Calculated properties

According to r2SCAN, from the optical spectrum, ZrCu₂Zn in Fm-3m has a plasma frequency ω_p of the free electrons of 4.47 eV.

According to PBE, from the optical spectrum, HfMoSi in F-43m (wavelength: 633, thickness: 10) has a plasma frequency ω_p of the free electrons of 4.72 eV.

According to r2SCAN+rVV10, from the optical spectrum, Ba₃Pt₂Zn₂As₄ in P-3m1 has a plasma frequency ω_p of the free electrons of 3.26 eV.

According to r2SCAN, from the optical spectrum, Nb₅Te₄ in I4/m has a plasma frequency ω_p of the free electrons of 2.79 eV.

At the r2SCAN+rVV10, from the optical spectrum level, Rb₂C₆H in P-3m1 shows a plasma frequency ω_p of the free electrons of 3.71 eV.

According to r2SCAN+rVV10, from the optical spectrum, AgO in C2/c has a plasma frequency ω_p of the free electrons of 3.52 eV.

At the PBEsol, from the optical spectrum level, H-phase Ti₂AlC (wavelength: 800, thickness: 10) shows a plasma frequency ω_p of the free electrons of 3.82 eV.

At the r2SCAN, from the optical spectrum level, Lu2Pt in Pnma shows a plasma frequency ω_p of the free electrons of 2.48 eV.